Simulation summary

At the r²SCAN+rVV10 level, hexagonal BN (P-6m2) shows a lowest optical phonon at the zone centre (negative if imaginary) of 54.98 cm⁻¹.
At the MACE-MPA-0 (machine-learned potential) level, Ba2HfTe4 (I4/mmm) (remark: without LO-TO splitting) shows a highest zone-center phonon frequency of 173 cm-1.
According to GGA-PBEsol, La2ScAlO6 (R-3) (+1% uniaxial strain along [1-100], other dimensions held) (remark: doubtful) has a hole mass (harmonic mean over directions) of 1.401 m_e.
At the CHGNet 0.3.0 (machine-learned potential) level, HfZrTa2O8 (C222) (remark: without LO-TO splitting) shows a highest zone-center phonon frequency of 508 cm-1.
According to GGA-PBEsol, trigonal Cd$_6$S$_4$SeTe (P3m1) (remark: without LO-TO splitting) has a highest zone-center phonon frequency of 289 cm-1.
According to r²SCAN+rVV10, orthorhombic TaScPb$_2$O$_6$ (Pmm2) (remark: doubtful) has a hole mass (harmonic mean over directions) of 0.617 m_e.
At the HSE06@PBE level, rhombohedral SnGeTe$_2$ (R-3m) (+0.8% biaxial strain in the (0001) plane) shows a calculated band gap of 0.45 eV.
According to GGA-PBE, orthorhombic SnSi$_2$ (Imm2) has a volume of 25.2 Å³/atom.
At the GGA-PBE level, orthorhombic AlGaO$_3$ (Pmn2$_1$) (-0.5% biaxial strain in the (001) plane) (remark: doubtful) shows a hole mass (harmonic mean over directions) of 2.755 m_e.
At the MACE-MPA-0 (machine-learned potential) level, orthorhombic HfZrN (Pmn2$_1$) (remark: without LO-TO splitting) shows a highest zone-center phonon frequency of 463 cm-1.
According to GGA-PBE, wolframite-type WZnO$_4$ (-2% biaxial strain in the (100) plane) has a calculated smallest direct gap of 2.925 eV.
According to PBE+D3(BJ), α-AlAsO$_4$ has a calculated smallest direct gap of 3.971 eV.
According to r2SCAN meta-GGA, rhombohedral GeSi$_4$ (R3m) (+1.5% biaxial strain in the (0001) plane, other dimensions held) has a calculated smallest direct gap of 1.311 eV.
At the GGA-PBEsol level, a sheet of Nb2CS2 (+2% uniaxial strain along a shortest lattice vector) shows a density of states within about 0.2 eV of the Fermi level of 0.289 states/eV per atom, an energy relative to the unstrained cell of 4.382 meV/atom and a uniaxial stress, positive in tension of 4.085 N/m.
According to PET-MAD-S 1.6 (machine-learned potential), Pb4 S1 Se1 Te2 (Pmm2) has a formation energy of -0.58 eV/atom.
At the MACE-MPA-0+D3(BJ) (machine-learned potential) level, rhombohedral TaVLi$_2$O$_6$ (R3) shows a volume of 10.6 Å³/atom.
According to DFT-LDA, HfCrN2 (P-3m1) (on the lattice of HfMoN2) has a density of states within about 0.2 eV of the Fermi level of 0.715 states/eV per atom, a mean Fermi velocity of 2.559 10⁵ m/s, a spin polarisation near the Fermi level of 17.23 % and a largest spin moment on one atom of 1.381 μB.
According to GGA-PBE, InGa3Al2P6 (Cm) (+0.8% biaxial strain in the (100) plane) has a calculated smallest direct gap of 1.349 eV.
At the DFT-LDA level, cubic SnGeO$_4$ (F-43m) shows a volume of 24.1 Å³/atom.
According to GGA-PBEsol, TaSb2VO10 (Amm2) has a mean electron effective mass of 0.48 m_e.
At the GGA-PBE level, ordered In₀.₅Ga₀.₂₅Al₀.₂₅As (Pmm2) (in the In₂GaAlSb₄ lattice) shows a shear modulus (Hill average) of 21.74 GPa, a Young's modulus (Hill average) of 43.53 GPa, a Poisson's ratio (Hill average) of 0.001, a longitudinal speed of sound in a polycrystal of 3.336 km/s, a transverse speed of sound in a polycrystal of 2.358 km/s and an elastic Debye temperature of 236.8 K.
At the GGA-PBE level, orthorhombic ScGdO$_3$ (Pnma) (-3% uniaxial strain along [100]) (remark: doubtful) shows a mean electron effective mass of 4.32 m_e.
At the r2SCAN meta-GGA level, monoclinic Nb$_2$TaTi$_3$C$_6$ (P2/m) (+4.5% shear strain between [100] and [001]) shows a mean distance to the nearest neighbour of 2.172 Å, a shortest distance from Ti to its first shell of neighbours of 2.160 Å and a longest distance from Ti to its first shell of neighbours of 2.261 Å.
Experimentally, In2MgO4 (Fd-3m) has a = 8.81 Å (spinel, inverse spinel). At the GGA-PBEsol level, normal spinel In$_2$MgO$_4$ shows a density of 5.890 g/cm³, a mean distance to the nearest neighbour of 2.076 Å, a lattice constant a of 8.951 Å and a mean distance from the Mg site to its 4 nearest neighbours of 2.032 Å.